Cr4Zr2Si5 (space group Ibam) by PBE -> net magnetic moment 0.00 μB per atom
SnSi5 (space group P3m1) by PET-MAD-S 1.6 (machine-learned potential) -> elastic constant C44 39.34 GPa, Poisson's ratio (Hill average) 0.255, Vickers hardness (empirical estimate) 6.703 GPa, longitudinal speed of sound in a polycrystal 6.487 km/s, transverse speed of sound in a polycrystal 3.720 km/s, elastic Debye temperature 436.7 K